Task: estimate the TM result for TaRhCoZn in F-43m (biaxially strained by +2.4% in the (110) plane).
Answer: calculated band-gap energy 0.00 eV

Task: estimate the HSE06 hybrid DFT result for AgCu2Ru5 in Cm.
Answer: calculated band-gap energy 0.00 eV

Task: estimate the r2SCAN meta-GGA result for Ga7P6Sb in R3m.
Answer: calculated band-gap energy 0.22 eV

Q: What does DFT-LDA give for K4Cd4As2BiSb in I4mm?
A: The calculated band-gap energy is 0.00 eV.